## α-cristobalite SiO2(101) slab bearing 4.9 single silanols (≡Si-OH) per square nanometer of surface, band of the Zr-O stretch of OH bonded to Zr (the higher in wavenumber of 2 such; one mode per cell) at the reacting site before the step Zr-O-H* + Hf(NMe2)4 → Zr-O-Hf(NMe2)3* + HNMe2 (earlier: ZrCl4 binds at O-H and loses Cl as HCl, then H2O replaces the grafted group's Cl with OH, releasing HCl (three times)), slab model with a cell area of 1.6 nm²
DFT (PBEsol) results
remark: not checked against measurements; less sure, as it couples to atoms that were held
infrared intensity per cell for polarization perpendicular to the surface: 77 km/mol